Simulation summary

With r2SCAN, we obtain for an In atom (bonded to 5 O; 3.97 Å from the defect) at interstitial H (charge +1; as a hydroxyl; nearest metals In at 2.5 Å, In at 2.8 Å, In at 2.9 Å, In at 3.1 Å and In at 3.1 Å) in amorphous In-Ga-Zn-O (In:Ga:Zn = 3:1:1) (remark: such values missed their lab check, which had only other elements; a learned potential made the glass) a C_Q(¹¹⁵In) of 260 MHz and a quadrupolar asymmetry of 0.47. Calculations on Pbca-phase ZrO₂:Si (Si on 6.25% of cation sites) containing uncompensated vacancies on 3.12% of O sites (stress-free, Zr₃₀Si₂O₆₂ SQS supercell, one configuration) with LDA (remark: not checked against measurements) yield an energy relative to the polar o-phase (Pca2_1) of 17.1 meV per formula unit. Calculations on pyridine adsorbed on bare InP(110) (molecularly adsorbed at 0.68 per nm²) with r2SCAN+rVV10 yield a Q_Bader(adsorbate), net of 0.07 e and a shift in the local vacuum level above the surface upon adsorption of -0.91 eV. With HSE06 on r2SCAN geometries, we obtain for an O atom (bonded to 3 In and 1 Zn; 4.00 Å from the defect) at an O vacancy (charge +2; the missing O was bonded to 2 In and 1 Ga; nearest metals In at 2.2 Å, In at 2.5 Å, Ga at 3.0 Å, Ga at 3.1 Å and In at 3.3 Å) in amorphous In-Ga-Zn-O (In:Ga:Zn = 3:1:2) (remark: such values missed their lab check; a learned potential made the glass; includes a lasting rearrangement of the glass) a ¹⁷O quadrupole coupling C_Q (eQV_zz/h) of 1.95 MHz. Calculations on Ga substituting for Zr in monoclinic zirconium oxide [P2₁/c] (at the chemical-potential limit giving the lowest formation energy, Δμ(Ga) = -3.57 eV, Δμ(Zr) = -9.04 eV (elemental references)) with r2SCAN with HSE06 band edges (remark: not checked against measurements) yield a defect formation energy ΔH_D,q (q = +1, E_F = E_V) of 1.49 eV, a defect formation energy ΔH_D,q (q = -1, E_F = E_V) of 3.54 eV and a formation energy ΔE_f with the Fermi level at the center of the bandgap of 0.94 eV. With rev-vdW-DF2, we obtain for a 6-atom Ru cluster adsorbed on Si(111) whose top Si atoms each carry one CH₃ (most favorable adsorption geometry found, cluster unreacted with the surface) (remark: the same calculation in r2SCAN+rVV10 missed its lab check) an energy per atom relative to the bulk metal of 3.12 eV and a binding energy per atom relative to free atoms (positive = bound) of 4.04 eV. With LC-ωPBE-D3(BJ)/SMD//B3LYP-D4, we obtain for the aqueous cleavage of the Si-H bond of SiH(SiH3)2-H (a cluster model of silicon) by OH⁻ with N(CH3)4⁺ (3 more waters included explicitly, 1 mol dm⁻³ etchant with its components already associated, proceeds associatively) (remark: this method missed its lab check; no saddle was found, so a constrained structure stands in for it) a Gibbs free energy of TS2 (Si–H bond cleavage) relative to the separated reactants at 25 °C of 71.9 kJ mol⁻¹. Calculations on the second intermediate in the aqueous cleavage of the Si-Ge bond of SiH2F-GeH3 (a cluster model of SiGe) by water (3 further explicit waters, in pure water, associative path; at this point: with the bond broken and a new group on the center) with ωB97M-V/SMD//B3LYP-D4 yield an IAO atomic charge at the Si centre of 1.44 e, a q_IAO(leaving Ge) of -0.32 e and a Si-O WBO (newly formed bond) of 0.79. Calculations on Al interstitial migration in 3C-carborundum (path: the lowest for long-range travel, charge +3) with HSE06 (remark: not checked against measurements) yield an E_m of 3.09 eV, a pressure derivative of the migration barrier, dE_m/dP of 1.5 Å3, a ∂E_m/∂ε_biax in the (001) plane, tensile strain positive of -30 meV/%, a lower limit over orientations of the slope of hopping barrier versus tensile strain, uniaxial loading along [110] of -60 meV/% and an upper limit over orientations of the slope of hopping barrier versus tensile strain, uniaxial loading along [110] of 29 meV/%. With PBEsol on r2SCAN+rVV10 geometries, we obtain for Gd on the Hf sublattice at the 180° domain boundary on (100) in polar orthorhombic HfO₂ (Pca2_1, No. 29) (no sign change of the tetragonal X_2⁻ mode, polar layers in register, net charge -1, defect at fractional position (0, 0, 0) of the nonpolar parent, wall area 51 Å² per defect) (remark: not checked against measurements; uncorrected for its images' field, which can attract the wall) a defect energy offset between the two domains, magnitude of 0.004 eV. With r2SCAN-D4//PBE0-D3(BJ), we obtain for the gas-phase reaction AlMe2(OiPr) + NH3 → AlMe2(NH2) + iPrOH (remark: not checked against measurements) a heat of reaction at 298 K (ΔH, negative if exothermic) of 44.7 kJ mol⁻¹. With PBEsol, we obtain for the Zr adatom on the Al/Zr-terminated (001) surface of CrB-type ZrAl (unreconstructed surface) (remark: not checked against measurements; its lowest form is Zr on Al's site plus Al adatom; this ideal face wouldn't be stable in equilibrium) an E_f,eff (300 °C, stoichiometric bulk reference) of -0.04 eV. Calculations on the band of the O-H stretch of hydrogen-bonded OH bonded to two Hf (the 3rd highest in wavenumber of 3 such; one mode per cell) at the reacting site after the step (O)2HfCl2* + H2O → (O)2HfCl(OH)* + HCl (earlier: HfCl4 binds at O-H and loses Cl as HCl, then the grafted group loses Cl as HCl to another O-H) on hydroxylated monoclinic HfO2(-111), with 2.3 terminal OH and 2.3 bridging OH per nm² (1.3 nm² cell) with PBEsol (remark: such values missed their lab check in r2SCAN+rVV10; the product may have lower forms) yield a harmonic wavenumber of 2645 cm⁻¹. Calculations on the nearest metal to an H on metal at an O vacancy holding one H (charge +1) in amorphous In-Ga-Zn oxide (In:Ga:Zn = 5:1:6) with r2SCAN ΔSCF (remark: not checked against measurements; a learned potential made the glass) yield a 1-standard-deviation spread of the Ga 2p XPS chemical shift over the 4 sites at which that atom is gallium of 0.18 eV and a 1-standard-deviation spread of the In 3d XPS chemical shift over the 4 sites at which that atom is indium of 0.10 eV. Calculations on interstitial hydrogen in amorphous indium gallium zinc oxide (In:Ga:Zn = 4:1:1) (sample #2, 174 atoms) with DD-PBE0 (remark: a learned potential made the glass; not checked against measurements) yield a conduction band minimum minus the (+1/-1) transition level from the lowest formation energy over sites in each charge state (only the hydride included for -1) of -0.70 eV and a trap depth below E_C of the (+1/-1) level, with the energetically preferred site taken for each charge of -0.47 eV. Calculations on the reaction SiCl* + H* → HCl* + Si* on Mo/Si-terminated tetragonal MoSi2(110) with RPBE//rev-vdW-DF2 (remark: only an estimate, as no saddle converged) yield an E_act vs. separately adsorbed reactants of 1.19 eV.